Simulation summary

When Zn15Cr in P-6m2, hexagonal is calculated with r²SCAN, the smallest zinc–zinc separation d_min is 2.67 Å and the NN Cr–Zn separation is 2.69 Å. When AlCo8 in I4/mmm, tetragonal is calculated with r²SCAN, the smallest cobalt–cobalt separation d_min is 2.42 Å and the NN Co–Al separation is 2.54 Å. When Pd6Ca2P in C2/m, monoclinic is calculated with r²SCAN, the NN Pd–P separation is 2.31 Å and the NN Ca–Pd separation is 2.91 Å. We ran r²SCAN+U on Li5Mn3P4O16 in Pm, monoclinic and found that its NN P–O separation is 1.51 Å, its NN Li–O separation is 2.04 Å and its NN Mn–O separation is 2.04 Å. When SnAlTi6 in P-6m2, hexagonal is calculated with r²SCAN, the NN Ti–Al separation is 2.87 Å, the smallest titanium–titanium separation d_min is 2.87 Å and the NN Ti–Sn separation is 2.89 Å. When Ag3MnP2O8 in P-1, triclinic is calculated with r²SCAN+U, the NN P–O separation is 1.52 Å, the NN Mn–O separation is 1.91 Å and the NN Ag–O separation is 2.17 Å. We ran r²SCAN+rVV10 on Sc2CBr2 in R-3m, rhombohedral and found that its NN Sc–C separation is 2.36 Å and its NN Sc–Br separation is 2.72 Å. We ran r²SCAN on SrCaCu4Ge2 in P-6m2 and found that its NN Cu–Ge separation is 2.44 Å, its NN Ca–Cu separation is 2.87 Å and its NN Sr–Cu separation is 3.11 Å.